rev-vdW-DF2 predicts that the surface reaction TaCl₅* → TaCl₄* + Cl* over Al-terminated Al₃Ta(110) with a preadsorbed Cl density of 7.2 per nm² (lateral cell area: 1.4 nm²) (remark: this method missed its lab check on clean surfaces' barriers; the surface itself rearranges; the layer rearranges into a lower form than its reference; the barrier may be far too high, as the path may not begin at the reactant's lowest pose; counts from the reactant's rearranged layer; may include a further rebuilding of the surface; DFT didn't follow the whole path) has a barrier height from the adsorbed reactant to the transition state of 1.23 eV.
RPBE//rev-vdW-DF2 gives the AlCl₃* → AlCl₂* + Cl* step on Al-terminated RuAl(100) at a CO precoverage of 11.2 nm⁻² (lateral cell area: 1.07 nm²) (remark: it may split as it lands; the saddle has no imaginary mode on a rigid slab; the layer rearranges into a higher form than its reference, and a lower one may exist; the reactant is unbound in this method, so this means little) a barrier height from the adsorbed reactant to the transition state of 3.93 eV.
RPBE//rev-vdW-DF2 predicts that MoO₂F₂* → MoO₂F* + F* on Mo(110) precovered with 14.3 Zn/nm² (lateral cell area: 1.12 nm²) has a barrier height from the adsorbed reactant to the transition state of 0.51 eV, a TS energy vs. gas-phase reactant of 0.55 eV and a transition-state destabilisation relative to the clean surface, both energies referenced to the gas (positive = less stable) of 2.58 eV.
rev-vdW-DF2 predicts that breakdown of Ru(CO)₄* into Ru(CO)₃* and CO* on an Ru(0001) surface carrying a preadsorbed O layer of 5.9 atoms per nm² (lateral cell area: 1.02 nm²) (remark: this method missed its lab check on clean surfaces' barriers; the layer rearranges into a higher form than its reference, and a lower one may exist) has a barrier height from the adsorbed reactant to the transition state of 0.16 eV and a TS energy vs. gas-phase reactant of -2.89 eV.
RPBE//rev-vdW-DF2 gives CH₃N(CH₃)CH₂C(CH₃)O* → CH₃N(CH₃)CHC(CH₃)O* + H*, Al/Cu-terminated η2-CuAl(001), axes b < c < a (remark: a much lower path may exist) a barrier height from the adsorbed reactant to the transition state of 1.21 eV and a TS energy vs. gas-phase reactant of -0.11 eV.
optB88-vdW//rev-vdW-DF2 predicts that the reaction CO* → C* + O* on Al/Cu-terminated θ-CuAl2(101) (remark: the same calculation in rev-vdW-DF2 missed its lab check) has a barrier height from the adsorbed reactant to the transition state of 0.45 eV and a TS energy vs. gas-phase reactant of -0.22 eV.
rev-vdW-DF2 gives the reaction Ir(EtCp)(chd)* → Ir(cyclo[CH2CHCHCHCHCH])(EtCp)* + H* on Ir(111) precovered with 5.6 NH per nm² (1.61 nm² cell, chd: 1,3-cyclohexadiene) (remark: this method missed its lab check on clean surfaces' barriers; the layer rearranges into a lower form than its reference; counts from the reactant's rearranged layer; the search may have missed a lower arrangement of the layer) a barrier height from the adsorbed reactant to the transition state of 1.09 eV.
RPBE//rev-vdW-DF2 gives Al(CH₂CHCH₂)(CH₃)* → Al(CH₃)* + CH₂CHCH₂* on Al-terminated NiAl(100) a barrier height from the adsorbed reactant to the transition state of 0.12 eV.
rev-vdW-DF2 gives SiI₃(ads) → SiI₂(ads) + I(ads) on C54-TiSi₂(131) (Si/Ti termination, a < b < c) (remark: this method missed its lab check) a barrier height from the adsorbed reactant to the transition state of 0.03 eV.
rev-vdW-DF2 gives CH₂C(O)CHC(O)O* dissociation to CHC(O)CHC(O)O* + H* at the (111) surface of platinum (remark: this method missed its lab check) a barrier height from the adsorbed reactant to the transition state of 0.99 eV.
r2SCAN+rVV10//rev-vdW-DF2 gives the reaction Ti(N(CH3)2)2Cl2* → Ti(N(CH3)2)2Cl* + Cl* on Si/Ti-terminated Ti5Si3(0001) (remark: the same calculation in rev-vdW-DF2 missed its lab check; run without spin, with rev-vdW-DF2's change with spin added; the program warned about an electronic state; the barrier may be far too high, as the path may not begin at the reactant's lowest pose; it probably has a faster way to split) a barrier height from the adsorbed reactant to the transition state of 0.58 eV and a TS energy vs. gas-phase reactant of -3.09 eV.
rev-vdW-DF2 gives the reaction AlI3* → AlI2* + I* on Al-terminated Al3Ti(110) precovered with 8.6 CH3 per nm² (1.4 nm² cell) (remark: this method missed its lab check on clean surfaces' barriers; the layer has a lower arrangement that the search missed; the layer is metastable; only an estimate, as no saddle converged) a barrier height from the adsorbed reactant to the transition state of 2.88 eV and a TS energy vs. gas-phase reactant of 2.04 eV.
RPBE//rev-vdW-DF2 predicts that the elementary step CHCHC* → CHC* + CH* on the Al-terminated D0₂₃-ZrAl₃(110) slab has a barrier height from the adsorbed reactant to the transition state of 1.45 eV.
r2SCAN+rVV10//rev-vdW-DF2 gives the reaction CoCp2* → Co(Cp)* + (Cp)* on Co/Si-terminated CoSi(100) precovered with 14.1 Si per nm² (lateral cell area: 1.56 nm²) (remark: the same calculation in rev-vdW-DF2 missed its lab check on clean surfaces' barriers; the energy of spin polarization is rev-vdW-DF2's; DFT didn't follow the whole path; the slab's lower magnetic state isn't used; may be off by tenths of an eV, from the treatment of spin) a barrier height from the adsorbed reactant to the transition state of 1.59 eV.
RPBE//rev-vdW-DF2 gives the reaction Ta((CH3)3CN)(N(CH3)2)2(NH2)* → Ta((CH3)3CN)(HN(CH3)2)(N(CH3)2)(NH)* on N-terminated ε-TaN(10-11) (remark: the barrier may be far too high, as the path may not begin at the reactant's lowest pose) a barrier height from the adsorbed reactant to the transition state of 1.49 eV.
optB88-vdW//rev-vdW-DF2 predicts that SiH₃CH₃* dissociation into SiH₂CH₃* and H* on the Si-terminated (112) surface of tetragonal MoSi₂ with 8.1 preadsorbed Cl atoms per nm² (lateral cell area: 1.24 nm²) (remark: the same calculation in rev-vdW-DF2 missed its lab check on clean surfaces' barriers; the surface itself rearranges; the layer has a lower arrangement that the search missed; the layer rearranges into a higher form than its reference, and a lower one may exist; may include a further rebuilding of the surface) has a barrier height from the adsorbed reactant to the transition state of 1.83 eV.
RPBE//rev-vdW-DF2 gives the CoH(PF₃)₄* → Co(PF₃)₄* + H* step on Si-terminated CoSi₂(111) at a CH₃ precoverage of 4.0 nm⁻² (lateral cell area: 1.49 nm²) (remark: the saddle has no imaginary mode on a rigid slab; the reactant is unbound in this method, so this means little) a barrier height from the adsorbed reactant to the transition state of 0.58 eV.
RPBE//rev-vdW-DF2 gives the reaction Hf(N(CH3)2)3(NH3)* → Hf(HN(CH3)2)(N(CH3)2)2(NH2)* on Hf/N-terminated HfN(100) a barrier height from the adsorbed reactant to the transition state of 0.53 eV.
r2SCAN+rVV10//rev-vdW-DF2 predicts that MoOBr* → MoBr* + O* on the Mo/N-terminated β-Mo₂N(001) surface (remark: the same calculation in rev-vdW-DF2 missed its lab check) has a barrier height from the adsorbed reactant to the transition state of 1.74 eV.
rev-vdW-DF2 gives the reaction Rh(acac)(cod)* → Rh(cyclo[CH2CH2CHCHCH2CHCHCH])(acac)* + H* on Rh(111) precovered with 15.9 Zn per nm² (1.57 nm² cell, acac: acetylacetonate, cod: 1,5-cyclooctadiene) (remark: this method missed its lab check on clean surfaces' barriers) a barrier height from the adsorbed reactant to the transition state of 1.59 eV and a TS energy vs. gas-phase reactant of 0.76 eV.
RPBE//rev-vdW-DF2 gives the reaction NiCp(NO)* → Ni(cyclo[CCHCHCHCH])(NO)* + H* on Ni/Si-terminated NiSi(111) precovered with 4.3 I per nm² (lateral cell area: 1.16 nm²) (remark: the layer rearranges into a higher form than its reference, and a lower one may exist; the barrier may be too high, as the path starts above the reactants' lowest state) a barrier height from the adsorbed reactant to the transition state of 2.25 eV.
r2SCAN+rVV10//rev-vdW-DF2 gives the reaction SiO* → O* + Si* on Si-terminated Mo3Si(110) precovered with 11.8 O per nm² (1.35 nm² cell) (remark: the same calculation in rev-vdW-DF2 missed its lab check on clean surfaces' barriers; the surface itself rearranges; the layer rearranges into a higher form than its reference, and a lower one may exist; the layer has a lower arrangement that the search missed; the barrier may be too high, as the path starts above the reactants' lowest state; the saddle has no imaginary mode on a rigid slab) a barrier height from the adsorbed reactant to the transition state of 1.27 eV.
r2SCAN+rVV10//rev-vdW-DF2 predicts that the reaction PH* → H* + P* on Cu(111) (remark: the same calculation in rev-vdW-DF2 missed its lab check) has a barrier height from the adsorbed reactant to the transition state of 0.47 eV.
RPBE//rev-vdW-DF2 predicts that the reaction Sc(acac)3* → Sc(CH3C(O)CHC(CH2)O)(acac)2* + H* on Al/Sc-terminated Al3Sc(111) precovered with 4.9 CH3 per nm² (2.03 nm² cell, acac: acetylacetonate) (remark: the reactant is unbound in this method, so this means little) has a barrier height from the adsorbed reactant to the transition state of 1.22 eV.
r2SCAN+rVV10//rev-vdW-DF2 predicts that the reaction SiHCl3* → SiHCl2* + Cl* on Si-terminated tetragonal WSi2(112) precovered with 4.8 CH3 per nm² (1.24 nm² cell) (remark: the same calculation in rev-vdW-DF2 missed its lab check on clean surfaces' barriers; the barrier may be too high, as the path starts above the reactants' lowest state; the layer rearranges into a higher form than its reference, and a lower one may exist) has a barrier height from the adsorbed reactant to the transition state of 1.94 eV, a TS energy vs. gas-phase reactant of 1.64 eV and a transition-state destabilisation relative to the clean surface, both energies referenced to the gas (positive = less stable) of 1.42 eV.
rev-vdW-DF2 gives the elementary step cyclo[C(CH₃)(SiCl₂)CHCHCHCH]* → (MeCp)* + SiCl₂* on Si-terminated (210) HfSi in the b < c < a axis convention (remark: this method missed its lab check) a barrier height from the adsorbed reactant to the transition state of 0.45 eV.
optB88-vdW//rev-vdW-DF2 gives the decomposition of surface-bound COOH to surface-bound CO₂ and H on Si-terminated ZrSi₂(021) (c < a < b) (remark: the same calculation in rev-vdW-DF2 missed its lab check) a barrier height from the adsorbed reactant to the transition state of 0.68 eV.
optB88-vdW//rev-vdW-DF2 predicts that dissociation of adsorbed Al(CH₃CH(CH₂)CH₃)2(EtCp) into Al(CH₃CH(CH₂)CH₃)(EtCp) and CH₃CH(CH₂)CH₃, both adsorbed, on Al/Co-terminated CoAl(110) (remark: the same calculation in rev-vdW-DF2 missed its lab check; the program warned about an electronic state; an adsorbate's ring lies on the surface, and has nearly left its metal) has a barrier height from the adsorbed reactant to the transition state of 0.29 eV.
optB88-vdW//rev-vdW-DF2 predicts that the reaction SiH3N(CH3)2* → N(CH3)2* + SiH3* on Si-terminated TaSi2(10-12) precovered with 7.9 CH3 per nm² (1.53 nm² cell) (remark: the same calculation in rev-vdW-DF2 missed its lab check on clean surfaces' barriers; the surface itself rearranges; an adsorbed state may be short-lived; it may split as it lands; the layer has a lower arrangement that the search missed; the saddle has no imaginary mode on a rigid slab; the layer rearranges into a higher form than its reference, and a lower one may exist) has a barrier height from the adsorbed reactant to the transition state of 1.60 eV.